Ti4VGa3 (#140) by r2SCAN meta-GGA -> C11 254 GPa, C12 79.0 GPa, C13 63.1 GPa, C33 227 GPa, C44 61.2 GPa, C66 106 GPa
SrCa2BiN (P4/mmm) by r2SCAN+rVV10 -> C11 120 GPa, C12 33.8 GPa, C13 20.1 GPa, C33 122 GPa, C44 43.7 GPa, C66 59.9 GPa
SrCu2Si (#194) by r2SCAN meta-GGA -> C11 180 GPa, C12 56.6 GPa, C13 19.4 GPa, C33 113 GPa, C44 16.0 GPa
Mg2Ag3Ga4 (#12) by r2SCAN meta-GGA (remark: elastically unstable) -> C11 98.4 GPa, C12 53.7 GPa, C13 66.3 GPa, C22 104 GPa, C23 58.4 GPa, C33 93.7 GPa
Ba2InGaO5 (Imma) by r2SCAN meta-GGA -> C11 208 GPa, C12 59.5 GPa, C13 70.9 GPa, C22 158 GPa, C23 87.2 GPa, C33 204 GPa
Ag2NiCr2S6 (#12) by r2SCAN meta-GGA -> C44 2.6 GPa, C55 7.5 GPa, C66 41.3 GPa, C15 7.4 GPa, C25 3.4 GPa, C35 28.3 GPa
SrGaH5 (#62) by r2SCAN meta-GGA -> C11 42.7 GPa, C12 16.1 GPa, C13 15.5 GPa, C22 67.5 GPa, C23 15.4 GPa, C33 44.8 GPa
Ti3Ni2Pd2Sb4 (#6) by r2SCAN meta-GGA -> C46 -4.0 GPa
Sc4TiPt5 (P4/mmm) by r2SCAN meta-GGA -> C11 187 GPa, C12 140 GPa, C13 136 GPa, C33 189 GPa, C44 52.6 GPa, C66 53.4 GPa
Sr2YAgSe4 (#10) by r2SCAN+rVV10 -> C46 8.5 GPa
Ni3Pt (Cmcm) by r2SCAN meta-GGA -> C11 374 GPa, C12 164 GPa, C13 144 GPa, C22 345 GPa, C23 112 GPa, C33 365 GPa
BaPt2Sb2 (#12) by r2SCAN meta-GGA -> C44 17.0 GPa, C55 34.9 GPa, C66 22.1 GPa, C15 -2.9 GPa, C25 9.2 GPa, C35 0.6 GPa
SrCa2Ga (#63) by r2SCAN meta-GGA -> C44 10.5 GPa, C55 27.2 GPa, C66 16.4 GPa
Sr2SnGeSe4 (#10) by r2SCAN+rVV10 -> C11 89.0 GPa, C12 25.5 GPa, C13 39.9 GPa, C22 88.3 GPa, C23 39.8 GPa, C33 82.0 GPa
MnAg2Au5 (#139) by r2SCAN meta-GGA -> C11 158 GPa, C12 114 GPa, C13 123 GPa, C33 159 GPa, C44 46.0 GPa, C66 28.3 GPa
La3Ga3Ge (Imm2) by r2SCAN meta-GGA -> C11 125 GPa, C12 31.0 GPa, C13 25.1 GPa, C22 96.7 GPa, C23 37.1 GPa, C33 128 GPa
Ta4Rh (I4/m) by r2SCAN meta-GGA -> C16 -1.8 GPa
La3MgNi2 (#123) by r2SCAN meta-GGA -> C11 82.3 GPa, C12 33.6 GPa, C13 38.8 GPa, C33 56.2 GPa, C44 11.6 GPa, C66 11.7 GPa
Y13Mg2 (#2) by r2SCAN meta-GGA -> C44 21.7 GPa, C55 22.4 GPa, C66 29.7 GPa, C14 1.5 GPa, C15 -12.2 GPa, C16 3.7 GPa
SnI2O6F2 (#4) by r2SCAN+rVV10 -> C44 15.6 GPa, C55 44.7 GPa, C66 13.0 GPa, C15 0.0 GPa, C25 -3.9 GPa, C35 21.0 GPa
Fe2Sb3 (#167) by r2SCAN meta-GGA -> C11 115 GPa, C12 39.7 GPa, C13 48.8 GPa, C33 117 GPa, C44 63.8 GPa, C14 -7.2 GPa
Sn6Te3SeS2 (#12) by r2SCAN+rVV10 -> C46 23.3 GPa
CaLa2ScTe4 (#10) by r2SCAN+rVV10 -> C44 47.3 GPa, C55 46.7 GPa, C66 32.1 GPa, C15 -21.6 GPa, C25 23.0 GPa, C35 -0.2 GPa
C5H6N10O (#2) by r2SCAN+rVV10 -> C11 37.7 GPa, C12 9.9 GPa, C13 13.4 GPa, C22 34.2 GPa, C23 23.2 GPa, C33 41.5 GPa